Ta2MoGa (space group P4/mmm, #123); HSEsol; DOS near EF (about ±0.2 eV): 0.441 states/eV per atom
Ni2CuIn (space group I4/mmm); r2SCAN; e-ph resistivity at 300 K (I ∥ ab): 6.258 μΩ-cm; ρc (phonon-limited, 300 K): 2.938 μΩ-cm; λ: 0.134; electronic mean free path at T = 300 K: 23.19 nm
K3AuI2 (space group I4/mmm, #139); r2SCAN+D3(BJ); formation energy: -1.32 eV/atom
ordered PbS0.25Se0.5Te0.25 (space group Pmm2, #25); optB86b-vdW; V/N: 29.9 A^3/atom
ordered Ba0.75Sr0.25C2 (space group C2, #5), +5.4% shear, axes [100] and [010]; r2SCAN (remark: without LO-TO splitting); highest-frequency Γ mode without LO–TO splitting: 1911 cm^-1
TaNb5N6 (space group P-62m, #189); r2SCAN+D3(BJ); V/N: 10.5 A^3/atom
Al3GaC2O2 (space group Fmm2), -0.8% uniaxial strain along [010]; r2SCAN; unit-cell edge length a: 6.552 angstrom; b-axis lattice constant: 6.574 angstrom; cell parameter along the c axis: 8.452 angstrom; ρ_calc: 3.771 g/cm^3; average nearest-neighbor distance: 1.912 angstrom; minimum first-shell coordination distance d_min of Ga: 1.905 angstrom
ordered Mg0.25Cd0.5Hg0.25O (space group Cmmm, #65); HSE06 (remark: doubtful: the cell and its end members may not have kept one structure); alloy formation enthalpy from the Cmmm parent compounds MgCd3O4 and MgHg3O4: -6.258 meV/atom
ZnSc3Ru2 (space group P4/mmm, #123); revTPSS (remark: doubtful: it includes the strain energy of another functional's geometry); formation energy: -0.50 eV/atom
MgTiCuZn (space group F-43m); LDA; V/N: 14.3 A^3/atom
MnCr7 (space group I4/mmm, #139); LDA (remark: doubtful: the run may have ended in a false, metastable or unconverged electronic or spin state); magnetic moment per atom: 0.00 μB/atom
Ta3Ir4Cu (space group Pmmm); PBEsol; compression modulus: 291 GPa
CaBi2O6 (space group P-31m, #162); BLYP+D3(BJ) (remark: doubtful: it relaxed to a cell whose proportions differ from the given one's by over 8%); orientationally averaged effective hole mass (harmonic average): 3.431 m₀; isotropic shear modulus μ (Hill approximation): 37.91 GPa; Young's modulus (Voigt–Reuss–Hill average): 98.49 GPa; single-crystal elastic constant C11: 170.2 GPa; single-crystal elastic constant C12: 88.38 GPa
V3Rh5 (space group Amm2); r2SCAN (remark: doubtful: the average over energy may be far from the value at the Fermi level itself, and can even change the other way); DOS near EF (about ±0.2 eV): 0.948 states/eV per atom
Ba2H3Br (space group P-3m1), +4.5% shear strain between [11-20] and [1-100]; PBEsol; calculated electronic band gap: 1.94 eV
BaAgAl (space group P4/nmm); SOGGA; V/N: 27.7 A^3/atom